Computed values

Compound; Symmetry; Case; Functional; Electron work function [eV]
KSrSb; P63/mmc; (10-10) surface, 10.0 Å slab; SCAN+rVV10; 3.6